Computed values

1. monoclinic W₂Ta₂SnZr₁₂O₃₆ (No. 5): r²SCAN heat of formation -3.32 eV atom⁻¹
2. orthorhombic Si₂H₂S₃ (No. 62): HSE06+D3 heat of formation -0.45 eV atom⁻¹
3. triclinic potassium magnesium sulfide K₄MgS₃ (No. 2): r2SCAN+rVV10 heat of formation -1.42 eV atom⁻¹
4. tetragonal Zr-Os-Pd-Tl compound Zr₂OsPd₂Tl₂ (No. 139): r²SCAN heat of formation -0.42 eV atom⁻¹
5. KLiAgSbSe2S2 (C2): r2SCAN+rVV10 heat of formation -0.71 eV atom⁻¹
6. Ba3SiTeSe4 (I4/mcm): r²SCAN heat of formation -1.75 eV atom⁻¹
7. monoclinic Ta₄₁Sb₈Se₈ (No. 5): r²SCAN heat of formation -0.24 eV atom⁻¹
8. monoclinic TiVO₅H (No. 14): r2SCAN+U+rVV10 heat of formation -2.40 eV atom⁻¹
9. tetragonal ZrBi₂O₄Se (No. 123): r²SCAN heat of formation -2.00 eV atom⁻¹
10. La2Si2O7 (P21/m): r²SCAN heat of formation -3.47 eV atom⁻¹
11. rhombohedral tantalum mercury carbide Ta₃Hg₂C₂ (No. 166): PBEsol heat of formation -0.40 eV atom⁻¹
12. orthorhombic erbium rhodium telluride Er₅Rh₂Te₂ (No. 64): r2SCAN+rVV10 heat of formation -1.15 eV atom⁻¹
13. monoclinic indium gallium bismuth oxide In₃₂GaBi₃₁O (No. 6): r2SCAN+rVV10 heat of formation -0.05 eV atom⁻¹
14. orthorhombic rubidium yttrium copper sulfide RbY₂CuS₄ (No. 63): r²SCAN heat of formation -1.93 eV atom⁻¹
15. HfZrO4 (P21/c): r²SCAN heat of formation -3.72 eV atom⁻¹
16. hexagonal indium molybdenum sulfide InMo₃S₃ (No. 176): r2SCAN+rVV10 heat of formation -0.60 eV atom⁻¹
17. triclinic RhAg₇C₃₂N₂₄ (No. 1): r2SCAN+D4 heat of formation 0.51 eV atom⁻¹
18. LaTa2O5N (Pnma): HSE06 heat of formation -2.87 eV atom⁻¹
19. HfTa3Co2 (Fmm2): r²SCAN heat of formation -0.16 eV atom⁻¹
20. trigonal zirconium tantalum carbide Zr₃Ta₈C₇ (No. 164): PBEsol heat of formation -0.76 eV atom⁻¹
21. monoclinic Ti₁₃Ca₁₄H₂O₃₉ (No. 6): r2SCAN+U heat of formation -3.30 eV atom⁻¹
22. monoclinic lithium mercury aluminum sulfide Li₂HgAl₂S₅ (No. 5): r²SCAN heat of formation -1.20 eV atom⁻¹
23. cubic titanium platinum nitride Ti₁₃Pt₁₉N₆ (No. 221): r²SCAN heat of formation -1.05 eV atom⁻¹
24. TiSnF8 (Cmmm): r2SCAN+rVV10 heat of formation -3.14 eV atom⁻¹